Crystal, Symmetry, System, Theory, Result
Cd2Zn2SSe3, Amm2, "Te substituting for Se (site 2 of 2), 1 in 12", r2SCAN meta-GGA, lattice constant a 4.103 Å; lattice constant b 8.278 Å; lattice constant c 11.84 Å; mean distance from the doped site to its 4 nearest neighbours 2.689 Å; change in volume per atom 1.423 %
rhombohedral Ba8RhPt3, R-3m, "neutral interstitial Ba, 24-atom cell, from the pure elements", r2SCAN meta-GGA, formation energy 1.63 eV